Computed values

* YHfZrO5Cl (P21/c, monoclinic): r2SCAN+rVV10 modulus of elasticity in shear 56 GPa, E 138 GPa
* Cs3K(TeO3)2 (P321, trigonal): r2SCANh calculated bandgap energy 4.63 eV